compound; space group; case; method; remark; result
Rb3KIn4Bi4H4; No. 160; -; DFT (r2SCAN); doubtful: the gap is so narrow that the bands may be inverted; hole eff. mass (directional harmonic avg.) 0.049 mₑ
InGaP2; No. 156; -; DFT (LDA); -; min. optical phonon freq. at Γ (imag. as negative) 60.67 cm-1
SrNiSb2O6; R3; -; DFT (r2SCAN); -; highest spin magnetic moment among all atomic sites 1.658 μ_B
Pd7Al; No. 139; -; DFT (LDA); -; theoretical band gap E_g 0.00 eV
KLiZnO2; No. 12; -; PBEsol+D3; doubtful: it includes the strain energy of another functional's geometry; heat of formation -1.83 eV/atom
Tl2CdGeS4; No. 121; -; hybrid DFT (HSE06); doubtful: it includes the strain energy of another functional's geometry; heat of formation -0.50 eV/atom
Hg2Zn6SeSTe6; Cm; -; DFT (r2SCAN); -; atomic volume 28.3 Å3/atom
Rh2RuAl4; No. 160; -; DFT (r2SCAN); -; atomic volume 14.4 Å3/atom
AgC6F5 ((pentafluorophenyl)silver(I)); No. 63; -; DFT (r2SCAN); doubtful: it includes the strain energy of another functional's geometry; heat of formation -0.72 eV/atom
NiTi2Ge2; C2/m; -; DFT (r2SCAN); -; electronic DOS in a window of about ±0.2 eV centered on the Fermi energy 0.632 states/eV per atom
Ca3Sn2GeF18; No. 155; -; DFT-PBEsol; -; heat of formation -3.06 eV/atom
Cr2MoAu12; No. 87; -; PBEsol+SOC; -; net magnetic moment μ 0.52 μB per atom
SnWS2Se2; P-3m1; -; DFT (LDA); -; electronic DOS in a window of about ±0.2 eV centered on the Fermi energy 0.256 states/eV per atom
HfZrGe2O8; Cm; -; DFT (r2SCAN); -; "mass density 5.840 g/cm³; average nearest-neighbor distance 1.839 Å; lattice constant a 12.04 Å; unit-cell edge length b 3.856 Å; unit-cell edge length c 7.153 Å; ∠(a, c) of the conventional cell 111.6 deg"
C6H5ClN2O2; Pc; at 2 GPa; revPBE0; -; theoretical band gap E_g 2.73 eV
Sn4TeS7; No. 156; -1.5% biaxial strain in the (0001) plane; HISS; -; theoretical band gap E_g 1.60 eV